Simulation summary

tetragonal Nb<sub>3</sub>Ta<sub>2</sub>Ti in P4/mmm, -1.5% [110] uniaxial strain / r2SCAN meta-GGA / mean transverse strain: 0.626 %